Calculated properties

the reaction Rh(acac)(CO)2* → Rh(acac)(CO)* + CO* on Rh(111) precovered with 7.6 CO per nm² (1.57 nm² cell, acac: acetylacetonate) was studied in rev-vdW-DF2, where its dTS(Rh-C), breaking bond equals 2.88 Å, its absolute value of the transition-state imaginary frequency, frozen slab equals 111 cm^-1, its q_ads(TS), net Bader charge equals 0.08 e and its ZPE correction to the forward barrier equals -0.03 eV.